DFT results

Formula, Space group, System, Theory, Remark, Result
TiHf₂Se₄Te₂, -, "neutral vacancy on the selenium sublattice (VSe) (site 2 of 4) in a sheet, 27-atom supercell, referenced to the pure elements", DFT (PBEsol), -, formation energy E_f 2.8 eV
rock-salt strontium monosulfide(110), -, 6.3 Å thick film, HSE06 hybrid DFT, -, ionization potential 4.3 eV
GaIn₃Te₂S₂, Pm, -, rev-vdW-DF2, -, formation energy from the elements -0.4 eV atom⁻¹
PtAg₃F₇, Cm, "neutral platinum-on-silver antisite defect (PtAg) (8-fold site), 33-site supercell", r2SCAN meta-GGA, -, calculated HOMO-LUMO gap 0.295 eV
Au3Ag7, P-1, -, r2SCAN meta-GGA, -, average DOS within approximately ±0.4 eV of the Fermi level 0.233 states/eV per atom
BiZnSrF, P4/nmm, "selenium at the bismuth position (SeBi), substituted fraction x = 1/8", r²SCAN+D3(BJ)-ATM+SOC, doubtful, energy of substitution -0.9 eV
In₄Ag₁₅Sb, P4/mmm, "neutral vacancy on the indium sublattice (VIn) (site 2 of 2), 40-atom supercell, referenced to the pure elements", MS-B86bl, doubtful: it includes the strain energy of another functional's geometry, formation energy E_f 1.0 eV
AlPd₃Sr₂Si₄, P-4m2, -, TM, -, average DOS within approximately ±0.4 eV of the Fermi level 0.378 states/eV per atom
NiInO₃(11-20), R3c, 5.2 Å thick film, HSE06 hybrid DFT, doubtful: it includes the strain energy of another functional's geometry, surface formation energy 0.9 J/m2
BeCd3S2Te2, R3m, "(11-20) surface, 4.2 Å film", HSE06 hybrid DFT, -, calculated direct band gap 3.161 eV
PdCrAs(001), Pnma, 11.3 Å thick film, DFT (PBEsol), -, mean nearest-neighbor separation 2.462 Å; film thickness (nucleus to nucleus) 9.612 Å; minimum distance between any two atoms 2.402 Å
Fe₂BaC₂, I4/mmm, "manganese at the iron position (MnFe), substituted fraction x = 1/10", HSE06 hybrid DFT, -, average DOS within approximately ±0.4 eV of the Fermi level 0.294 states/eV per atom
NiGeO₃(11-20), R-3, 9.9 Å thick film, r²SCAN+rVV10, -, maximum local spin moment 1.692 Bohr magnetons
Zr₆CO₂, P-31m, -, SevenNet-0 (machine-learned potential), -, "elastic modulus C44 5.81 GPa; νH 0.441; speed of sound (longitudinal, polycrystalline) 5.053 km s⁻¹; vt (polycrystal) 1.638 km s⁻¹; Debye temperature ΘD from the average sound velocity 217.7 K"
SnSc₃CN, P-3m1, "sulfur at the nitrogen position (SN), substituted fraction x = 1/6", r2SCAN meta-GGA, -, energy of substitution 0.6 eV
AuAgTe, C2/m, -, HSE06 hybrid DFT, doubtful: it includes the strain energy of another functional's geometry, formation energy from the elements -0.1 eV atom⁻¹